Calculated properties

cubic platinum dialuminide (Fm-3m, cubic), Ar at a vacancy trap on the Al sublattice, Ar next to 4 Pt and 6 Al by DFT-r2SCAN => ħω_min of the three Ar normal modes (frozen host) 22 meV, intermediate ħω of the three localized Ar modes in a rigid host lattice 22 meV, highest vibrational mode energy ħω of Ar (host atoms fixed) 22 meV